Calculated properties

CoAl [Pm-3m], point defect P_i, a further low-energy defect structure, host Co shifted out of lattice positions, 3 Co and 2 Al around the P atom, which lies 1.03 Å from the closest ideal Co site
functional: PBEsol on rescaled r2SCAN geometries
remark: not checked against measurements; run without spin, though r2SCAN would give the crystal moments; the small cell strains the interstitial, raising its energy
ΔE without ZPE vs. the lowest-energy r2SCAN site (P next to 4 Co and 4 Al): 0.14 eV

NH3* → NH2* + H* on Mo(321) precovered with 9.0 CO/nm², surface cell area 1.11 nm²
functional: r2SCAN+rVV10//rev-vdW-DF2
remark: the same calculation in rev-vdW-DF2 missed its lab check on clean surfaces' barriers; the layer has a lower arrangement that the search missed; the search may have missed a lower arrangement of the layer; any barrier to entering the layer is left out
transition-state energy referenced to the vapour-phase reactant: -0.29 eV

a-In–Ga–Zn–O with cation ratio In:Ga:Zn = 10:1:1, 11 non-hydroxyl O atoms (those within 4 Å of the defect) at interstitial H (charge -1; as a hydroxyl; nearest metals In at 2.7 Å, In at 2.8 Å, In at 2.8 Å, In at 3.0 Å and In at 3.0 Å)
functional: r2SCAN
remark: not checked against measurements; a learned potential made the glass; metals trap two of the electrons, and in HSE06 such forms are almost never as stable as charge +1; includes a lasting rearrangement of the glass; without the cell's charged background, about 0.2 eV higher per unit of positive charge
average initial-state O 1s core-level binding energy shift relative to the same atoms in the defect-free structure: -0.09 eV

reaction Ta(NH3)(Cp)* → Ta(Cp)* + NH3* on N-terminated ε-TaN(10-11)
functional: rev-vdW-DF2
remark: this method missed its lab check; the barrier may be far too high, as the path may not begin at the reactant's lowest pose
forward barrier E_a,fwd, referenced to the adsorbed reactant: 0.78 eV